{"compound": "monoclinic C14H8Se2", "space_group": "P21/c, no. 14", "system": "-1% biaxial strain in the (100) plane", "method": "rVV10", "electron effective mass [electron masses]": 2.06}
{"compound": "orthorhombic InAl5P6", "space_group": "C222, no. 21", "system": "-2.25% biaxial strain in the (001) plane", "method": "DFT (r2SCAN)", "electron effective mass [electron masses]": 0.34}
{"compound": "tetragonal ZrTiS4", "space_group": "I-4, no. 82", "method": "DFT-PBEsol", "electron effective mass [electron masses]": 1.11}
{"compound": "Ba2HfZrF12", "space_group": "C222", "system": "+1.5% biaxial strain in the (100) plane", "method": "DFT (r2SCAN)", "remark": "doubtful", "electron effective mass [electron masses]": 8.32}
{"compound": "monoclinic Ba2BiTaO6", "system": "+3% biaxial strain in the (010) plane, other dimensions held", "method": "DFT-PBEsol", "electron effective mass [electron masses]": 0.49}
{"compound": "Al2SiO5", "space_group": "Cmcm", "method": "DFT-PBEsol", "electron effective mass [electron masses]": 0.40}
{"compound": "tetragonal C3H9In", "space_group": "P42/n, no. 86", "system": "at 1.5 GPa", "method": "vdW-DF-cx", "electron effective mass [electron masses]": 0.84}
{"compound": "triclinic SnPbCd2Br4I4", "space_group": "P-1, no. 2", "system": "+1.5% biaxial strain in the (100) plane", "method": "r2SCAN+rVV10+SOC", "electron effective mass [electron masses]": 0.63}